Calculated properties

With LAK on r2SCAN geometries, we obtain for β-Ga2O3 (C2/m) with Bi on 8.33% of the Ga sites (3.2×10²¹ cm⁻³) (periodic array of neutral dopants, site beside 6 O, at the undoped r2SCAN lattice, no spin-orbit coupling) (remark: not checked against measurements) a mean energy of the Bi p level in the conduction band (above the valence band edge) of 6.79 eV, a bottom of the Bi p level in the conduction band (above the valence band edge) of 6.06 eV, a top of the Bi p level in the conduction band (above the valence band edge) of 7.71 eV, a filling of the Bi p level in the conduction band of 0.0 % and a share on Bi of the Bi p level in the conduction band of 30 %.